{"compound": "Sc4Pd2CuGa", "space_group": "R-3m", "system": "Ge substituting for Ga, 1 in 4", "method": "r²SCAN", "ΔE_sub [eV]": -0.24}
{"compound": "ordered TiNiGe0.5Si0.5", "space_group": "Pmc2_1, #26", "method": "r²SCAN-L", "density of electronic states g(E) within roughly 0.4 eV on either side of the Fermi level [states/eV per atom]": 0.536}